First-principles data

| Formula | Case | Method | Remark | Mean bond length ⟨r⟩ of the stretching bonds [Å] | Longitudinal Cartesian force constant between the bonded atoms [eV/Å²] |
|---|---|---|---|---|---|
| (101)-oriented alpha-cristobalite SiO2 with 4.9 Q3 Si-OH surface sites per nm² | band of the antisymmetric C-H stretch of CH3 bonded to C (4 modes per cell) at the reacting site after the step O-H* + Ru(EtCp)(dmpd) → O-Ru(dmpd)* + EtCpH (dmpd = 2,4-dimethylpentadienyl), in-plane cell area of 1.6 nm² | r2SCAN+rVV10 | the product may have lower forms | 1.093 | 29.9 |